Simulation summary

Crystal; Symmetry; Case; Theory; Shortest Au–Ge bond length, q = +1 [Å]
Ge4Se3S; P-1; Au(i), chemically ordered alloy; DD-RSH-CAM; 2.39